DFT (LDA) run on FeBiO4 (I4_1/a) finished: magnetic moment = 0.5 Bohr magnetons per atom
MS-B86bl run on Ce3Pt4Ge2Si2 (Immm) finished: magnetic moment = 0.1 Bohr magnetons per atom